Computed values

1. amorphous HfO2 surface with F at an areal density of 6.7 atoms/nm², Zr atom (bonded to 4 Cl, and to 2 F of the surface) of intact adsorbed ZrCl4, adsorbed at a surface density of 0.84 × 10¹⁴ per cm²: HSE06 ΔSCF on r²SCAN+rVV10 geometries (remark: not checked against measurements; one small patch, and a learned potential made the glass; the surface is metastable, as it has a lower form; a bond of the surface opens; less sure for a transition metal in a compound) Zr 3d5/2 binding energy shift relative to Zr bonded to 4 Cl in gas-phase ZrCl4 -0.36 eV
2. monoclinic ZrO2(-111) hydroxylated to 4.5 bridged OH groups/nm², surface Zr atom (bonded to 6 O and H, and to C of the adsorbate; 1.3 Å below the adsorbate-free surface's top heavy atom) beside intact adsorbed InMe3, adsorbed at a surface density of 0.75 × 10¹⁴ per cm²: PBEsol ΔSCF on r²SCAN+rVV10 geometries (remark: its lab check passed, but had no case like this; a bond of the surface opens; less sure for a transition metal in a compound) Zr 3d5/2 binding energy shift relative to the substrate peak 0.28 eV
3. α-cristobalite SiO2(101) with 4.9 NH2 per nm², Zr atom (in C6H18N3Zr; bonded to 3 N, and to 2 N of the surface) of the adsorbed product of the step N-H* + Zr(NMe2)4 → N-Zr(NMe2)3* + HNMe2, coverage 0.61 per nm²: r²SCAN ΔSCF on r²SCAN+rVV10 geometries (remark: not checked against measurements; one of several forms of this termination; the surface is metastable, as it has a lower form; the product may have lower forms; less sure for a transition metal in a compound) Zr 3d5/2 XPS binding-energy shift relative to Zr bonded to 4 N in gas-phase tetrakis(dimethylamino)zirconium -0.50 eV, initial-state part of the Zr 3d5/2 shift (relative to Zr bonded to 4 N in gaseous Zr(NMe2)4) 0.05 eV, final-state (screening) part of the Zr 3d5/2 shift (relative to Zr bonded to 4 N in gaseous Zr(NMe2)4) -0.55 eV
4. am-Ta2O5 with a surface OH concentration of 4.7 per nm², Zr atom (in C9H24N3Zr; bonded to 3 N, and to 2 O of the surface) of the adsorbed product of the step O-H* + Zr(NEtMe)4 → O-Zr(NEtMe)3* + HNEtMe, adsorbed at a surface density of 0.79 × 10¹⁴ per cm²: PBEsol ΔSCF on r²SCAN+rVV10 geometries (remark: not checked against measurements; one small patch, and a learned potential made the glass; the surface is metastable, as it has a lower form; the product may have lower forms; less sure for a transition metal in a compound) core-level Zr 3d5/2 binding-energy shift (relative to Zr bonded to 4 N in gaseous Zr(NEtMe)4) 0.12 eV